First-principles data

Formula & Functional & Result \\
\hline
a-Ti$_{0.50}$Si$_{0.50}$/Si interface model 7 with In_Si in plane 3 (site 1, 4 Si in the first shell) & PET-MAD (a learned potential, unrelaxed) & segregation energy relative to the bulk -0.26 eV \\
Σ17(410) boundary in copper missing both its loosely packed atom and its tightly packed atom & LDA (SIESTA, unrelaxed, basis: double-ζ polarised) & specific GB resistivity γ 0.3972 fΩ m² \\
Sb in a void of the film (site 2, with 4 Zr and 5 Si as neighbours) at a contact of amorphous Zr0.50Si0.50 on Si, sample 2 & a tunnelling model on r2SCAN (VASP, relaxed) & log₁₀(ρ$_c$ in Ω·cm²) -9.14 \\
(11$\bar{2}$4) grain boundary of ruthenium whose interstitial holes 1 and 2 are both filled by B & PET-MAD (a learned potential) & average segregation energy per defect -2.31 eV; interfacial energy of the grain boundary -0.593 J m⁻²; excess volume per unit grain boundary area 0.514 angstrom \\
Sb-doped a-Mo$_{0.33}$Si$_{0.67}$/Si contact (sample 2, dopant on Si site 9 in the film, coordination 6 Mo + 2 Si) & DFT (r2SCAN) & V$_{doped}$ − V$_{undoped}$ 8.08 Å³; energy remaining after the dopant is removed 0.023 eV; abs(ΔV) remaining after removal of the dopant 0.79 Å³ \\
O adsorbed on monolayer Os on Pt/Re(0001) under -2% strain & r2SCAN (our DFT code) & oxygen adsorption energy (θ = 1/4 ML) -3.15 eV; incremental adsorption energy of O from 1/4 to 1/2 ML coverage -2.81 eV; O adsorption energy (θ = 1/2 → 1 ML) -1.79 eV; wavenumber of the perpendicular mode of adsorbed O at 1/4 ML 539 1/cm \\
Ga_Si on the film side of the a-Ti$_{0.50}$Si$_{0.50}$/Si contact (sample 15, site 6, coordinated by 7 Ti) & PET-MAD (a learned potential, unrelaxed) & segregation energy relative to the bulk 0.44 eV \\
variant 2 of the Ru (10$\bar{1}$3) GB & LDA (CP2K, on a learned potential's structure) & specific GB resistivity γ 0.5014 fΩ m² \\